First-principles data

[DFT-r2SCAN] Ti6Nb2VZn3 (Cmmm), -2.4% biaxial strain in the (001) plane: longest V bond length in the first coordination shell = 3.215 Å, lattice strain perpendicular to the (001) planes = 3.556 %
[DFT-r2SCAN] Mg3O8V2 (No. 64), +0.5% biaxial strain in the (001) plane: longest V bond length in the first coordination shell = 1.793 Å, lattice strain perpendicular to the (001) planes = -0.344 %
[DFT-r2SCAN] GePtV (No. 11), +4.5% biaxial strain in the (100) plane: longest V bond length in the first coordination shell = 3.001 Å, lattice strain perpendicular to the (100) planes = -5.114 %
[r2SCAN+D3(BJ)] V2S5 (P21/m), -0.5% biaxial strain in the (001) plane: longest V bond length in the first coordination shell = 2.613 Å, lattice strain perpendicular to the (001) planes = 0.561 %
[DFT-r2SCAN] RhV (No. 65), +1.6% uniaxial strain along [001]: longest V bond length in the first coordination shell = 2.832 Å, average Poisson strain = -0.406 %
[DFT-r2SCAN] Tl3VO4 (Imm2): longest V bond length in the first coordination shell = 1.730 Å
[DFT-r2SCAN] OSe2VY (No. 12), at 2.5 GPa: longest V bond length in the first coordination shell = 2.569 Å, volumetric strain = -2.786 %
[DFT-r2SCAN] CuV3 (No. 65), at 5 GPa: longest V bond length in the first coordination shell = 3.058 Å, volumetric strain = -2.538 %
[DFT-r2SCAN] NbO5V (No. 31), +2.4% biaxial strain in the (001) plane: longest V bond length in the first coordination shell = 1.743 Å, lattice strain perpendicular to the (001) planes = -1.879 %